DFT results

aluminum tetraoxycarbide (Al4CO4) (space group Cmc21), C and O on each other's sites, charge: 0 by r²SCAN => energy required to interchange two atoms on nearby lattice sites 3.80 eV